First-principles data

Within r2SCAN + spin-orbit coupling, BeLiN (P21/c) is found to have a valence-band spin splitting Δv of 0.00 meV, a valence-band linear Rashba/Dresselhaus spin-splitting coefficient of 0.00 eV Å, a conduction-band spin splitting of 0.00 meV and a conduction-band spin-splitting constant α of 0.00 eV Å.
Within r2SCAN + spin-orbit coupling, AgBOF2 (P21/c) is found to have a valence-band spin splitting Δv of 0.00 meV, a valence-band linear Rashba/Dresselhaus spin-splitting coefficient of 0.00 eV Å, a conduction-band spin splitting of 0.00 meV and a conduction-band spin-splitting constant α of 0.00 eV Å.
Within r2SCAN + spin-orbit coupling, SrCa2I6 (C2/m) is found to have a valence-band spin splitting Δv of 0.00 meV, a valence-band linear Rashba/Dresselhaus spin-splitting coefficient of 0.00 eV Å, a conduction-band spin splitting of 0.00 meV and a conduction-band spin-splitting constant α of 0.00 eV Å.
Au3La3Sb4 (I-43d) was studied in r2SCAN + spin-orbit coupling, where its valence-band spin splitting Δv equals 7 meV and its conduction-band spin splitting equals 0.00 meV.
C10H18CdO9 (C2/c) was studied in r2SCAN + spin-orbit coupling, where its valence-band spin splitting Δv equals 0.00 meV, its valence-band linear Rashba/Dresselhaus spin-splitting coefficient equals 0.00 eV Å, its conduction-band spin splitting equals 0.00 meV and its conduction-band spin-splitting constant α equals 0.00 eV Å.
K3BrF6 (P21/c) was studied in r2SCAN + spin-orbit coupling, where its valence-band spin splitting Δv equals 0.00 meV, its valence-band linear Rashba/Dresselhaus spin-splitting coefficient equals 0.00 eV Å, its conduction-band spin splitting equals 0.00 meV and its conduction-band spin-splitting constant α equals 0.00 eV Å.
Within r2SCAN + spin-orbit coupling, BeFeSi (Fdd2) is found to have a valence-band spin splitting Δv of 8 meV, a valence-band linear Rashba/Dresselhaus spin-splitting coefficient of 0.11 eV Å and a conduction-band spin splitting of 10 meV.
Within r2SCAN + spin-orbit coupling, Cs6Br2ClF3 (C2/m) is found to have a valence-band spin splitting Δv of 0.00 meV, a valence-band linear Rashba/Dresselhaus spin-splitting coefficient of 0.00 eV Å, a conduction-band spin splitting of 0.00 meV and a conduction-band spin-splitting constant α of 0.00 eV Å.
Mo3WSe2S6 (P-6m2) was studied in r2SCAN + spin-orbit coupling, where its valence-band spin splitting Δv equals 0.00 meV and its conduction-band spin splitting equals 3 meV.
CaCs6F8 (R-3) was studied in r2SCAN + spin-orbit coupling, where its valence-band spin splitting Δv equals 0.00 meV, its valence-band linear Rashba/Dresselhaus spin-splitting coefficient equals 0.00 eV Å, its conduction-band spin splitting equals 0.00 meV and its conduction-band spin-splitting constant α equals 0.00 eV Å.
Within r2SCAN + spin-orbit coupling, Ba2PH (P21/c) is found to have a valence-band spin splitting Δv of 0.00 meV, a valence-band linear Rashba/Dresselhaus spin-splitting coefficient of 0.00 eV Å, a conduction-band spin splitting of 0.00 meV and a conduction-band spin-splitting constant α of 0.00 eV Å.
Within r2SCAN + spin-orbit coupling, LuH2Br (R-3m) is found to have a valence-band spin splitting Δv of 0.00 meV, a valence-band linear Rashba/Dresselhaus spin-splitting coefficient of 0.00 eV Å, a conduction-band spin splitting of 0.00 meV and a conduction-band spin-splitting constant α of 0.00 eV Å.
C12H14CdI2N2 (C2/c) was studied in r2SCAN + spin-orbit coupling, where its valence-band spin splitting Δv equals 0.00 meV, its valence-band linear Rashba/Dresselhaus spin-splitting coefficient equals 0.00 eV Å, its conduction-band spin splitting equals 0.00 meV and its conduction-band spin-splitting constant α equals 0.00 eV Å.
hexagonal dilithium peroxide (P63/mmc) was studied in r2SCAN + spin-orbit coupling, where its valence-band spin splitting Δv equals 0.00 meV, its valence-band linear Rashba/Dresselhaus spin-splitting coefficient equals 0.00 eV Å, its conduction-band spin splitting equals 0.00 meV and its conduction-band spin-splitting constant α equals 0.00 eV Å.
SrSb2S4 (Cmcm) was studied in r2SCAN + spin-orbit coupling, where its valence-band spin splitting Δv equals 0.00 meV, its valence-band linear Rashba/Dresselhaus spin-splitting coefficient equals 0.00 eV Å, its conduction-band spin splitting equals 0.00 meV and its conduction-band spin-splitting constant α equals 0.00 eV Å.
Within r2SCAN + spin-orbit coupling, calcium hexafluoroplatinate(IV) (CaPtF6) (P-31c) is found to have a valence-band spin splitting Δv of 0.00 meV, a valence-band linear Rashba/Dresselhaus spin-splitting coefficient of 0.00 eV Å, a conduction-band spin splitting of 0.00 meV and a conduction-band spin-splitting constant α of 0.00 eV Å.
tricalcium diarsenide (Ca3As2) (P-3m1) was studied in r2SCAN + spin-orbit coupling, where its valence-band spin splitting Δv equals 0.00 meV, its valence-band linear Rashba/Dresselhaus spin-splitting coefficient equals 0.00 eV Å, its conduction-band spin splitting equals 0.00 meV and its conduction-band spin-splitting constant α equals 0.00 eV Å.
C17H17BrO3 (P-1) was studied in r2SCAN + spin-orbit coupling, where its valence-band spin splitting Δv equals 0.00 meV, its valence-band linear Rashba/Dresselhaus spin-splitting coefficient equals 0.00 eV Å, its conduction-band spin splitting equals 0.00 meV and its conduction-band spin-splitting constant α equals 0.00 eV Å.
Within r2SCAN + spin-orbit coupling, BaSnO3 (C2/c) is found to have a valence-band spin splitting Δv of 0.00 meV, a valence-band linear Rashba/Dresselhaus spin-splitting coefficient of 0.00 eV Å, a conduction-band spin splitting of 0.00 meV and a conduction-band spin-splitting constant α of 0.00 eV Å.
rubidium fluoroborate (RbBF4) (Pnma) was studied in r2SCAN + spin-orbit coupling, where its valence-band spin splitting Δv equals 0.00 meV, its valence-band linear Rashba/Dresselhaus spin-splitting coefficient equals 0.00 eV Å, its conduction-band spin splitting equals 0.00 meV and its conduction-band spin-splitting constant α equals 0.00 eV Å.
GaAuSe2 (I-42m) was studied in r2SCAN + spin-orbit coupling, where its valence-band spin splitting Δv equals 100 meV, its valence-band linear Rashba/Dresselhaus spin-splitting coefficient equals 0.49 eV Å, its conduction-band spin splitting equals 0.00 meV and its conduction-band spin-splitting constant α equals 0.15 eV Å.
barium monotelluride (BaTe) (P63/mmc) was studied in r2SCAN + spin-orbit coupling, where its valence-band spin splitting Δv equals 0.00 meV, its valence-band linear Rashba/Dresselhaus spin-splitting coefficient equals 0.00 eV Å, its conduction-band spin splitting equals 0.00 meV and its conduction-band spin-splitting constant α equals 0.00 eV Å.
Within r2SCAN + spin-orbit coupling, C11H11ClFeSi (Cc) is found to have a valence-band spin splitting Δv of 19 meV, a conduction-band spin splitting of 13 meV and a conduction-band spin-splitting constant α of 0.07 eV Å.
Within r2SCAN + spin-orbit coupling, Sn4TeS3 (Pm) is found to have a valence-band spin splitting Δv of 24 meV, a conduction-band spin splitting of 33 meV and a conduction-band spin-splitting constant α of 0.51 eV Å.